DFT results

Formula	Symmetry	System	Theory	Result
caesium peroxide (CsO)	Immm, orthorhombic	+3% uniaxial strain along [001]	DFT-PBEsol	longest distance from Cs to its first shell of neighbours 3.121 Å; mean transverse strain -0.676 %
IrRu₄	Cm, monoclinic	-1.5% uniaxial strain along [010]	DFT-PBEsol	density of states within about 0.2 eV of the Fermi level 0.774 states/eV per atom; energy relative to the unstrained cell 5.656 meV/atom; uniaxial stress, positive in tension -8.878 GPa